Q: What does r2SCAN+rVV10 give for NiAs-type MgS?
A: The density is 2.67 g/cm³, the energy above competing phases is 32 meV/atom and the cohesive energy is 4.11 eV/atom.
In the lab, MgS (Fm-3m) shows a density of 2.68 g/cm³ (pycnometry) and a cohesive energy of 185 kcal/mol (298 K).

Q: What does r2SCAN+rVV10 give for HgGeSe (space group P2_1/m, #11)?
A: The density is 8.02 g/cm³, the energy above competing phases is 70 meV/atom, the cohesive energy is 2.60 eV/atom and the states at Fermi level is 0.09 per eV per atom.

Q: What does DFT (r2SCAN) give for Nb3Si2 (space group P4/mbm, #127)?
A: The density is 7.01 g/cm³, the energy above competing phases is 16 meV/atom, the cohesive energy is 6.43 eV/atom and the states at Fermi level is 0.66 per eV per atom.

Task: estimate the DFT (r2SCAN) result for AlTi3N4 (space group Pm-3m, #221).
Answer: density 5.07 g/cm³, energy above competing phases 169 meV/atom, cohesive energy 6.30 eV/atom and states at Fermi level 0.37 per eV per atom

Task: estimate the DFT (r2SCAN) result for Hf2ZrN (space group Cmmm, #65).
Answer: density 10.87 g/cm³, energy above competing phases 6 meV/atom, cohesive energy 6.84 eV/atom and states at Fermi level 0.40 per eV per atom

Q: What does DFT (r2SCAN) give for Ga5Ge (space group Cmmm, #65)?
A: The density is 6.44 g/cm³, the energy above competing phases is 202 meV/atom, the cohesive energy is 2.81 eV/atom and the states at Fermi level is 0.36 per eV per atom.

Q: What does DFT (r2SCAN) give for BeGa2O4 (space group P21/m)?
A: The density is 4.49 g/cm³, the energy above competing phases is 55 meV/atom and the cohesive energy is 5.26 eV/atom.

Task: estimate the r2SCAN+U result for Bi2NiO6 (space group P4_2/mnm, #136).
Answer: density 8.38 g/cm³ and energy above competing phases 13 meV/atom

Q: What does DFT (r2SCAN) give for LaOS (space group Cmce, #64)?
A: The density is 5.29 g/cm³, the energy above competing phases is -2 meV/atom and the cohesive energy is 6.14 eV/atom.

Task: estimate the r2SCAN+rVV10 result for rhombohedral Al4C3.
Answer: density 2.99 g/cm³, energy above competing phases -225 meV/atom and cohesive energy 5.67 eV/atom
In the lab, Al4C3 (R-3m) shows a density of 2.95 g/cm³ (hexagonal, 298 K).

Task: estimate the DFT (r2SCAN) result for TbMn2Ge2 (space group I4/mmm).
Answer: density 7.59 g/cm³, energy above competing phases -47 meV/atom and states at Fermi level 0.49 per eV per atom

Q: What does r2SCAN+rVV10 give for Sc3Se3S (space group Pm-3m, #221)?
A: The density is 4.47 g/cm³, the energy above competing phases is 105 meV/atom, the cohesive energy is 5.35 eV/atom and the states at Fermi level is 0.24 per eV per atom.

Task: estimate the DFT (r2SCAN) result for AgF (space group Pm-3m, #221).
Answer: density 7.97 g/cm³, energy above competing phases 15 meV/atom and states at Fermi level 0.03 per eV per atom
In the lab, AgF (rock salt (B1), Fm-3m) shows a density of 7.076 g/cm³.

Task: estimate the DFT (r2SCAN) result for YIn7 (space group P4/mmm, #123).
Answer: density 7.25 g/cm³, energy above competing phases 50 meV/atom and states at Fermi level 0.45 per eV per atom

Task: estimate the DFT (r2SCAN) result for LuTiB4 (space group P6/mmm, #191).
Answer: density 7.58 g/cm³, energy above competing phases 15 meV/atom, cohesive energy 6.56 eV/atom and states at Fermi level 0.22 per eV per atom

Task: estimate the DFT (r2SCAN) result for LiCaPb (space group P-6m2, #187).
Answer: density 5.46 g/cm³, energy above competing phases -23 meV/atom, cohesive energy 2.76 eV/atom and states at Fermi level 0.33 per eV per atom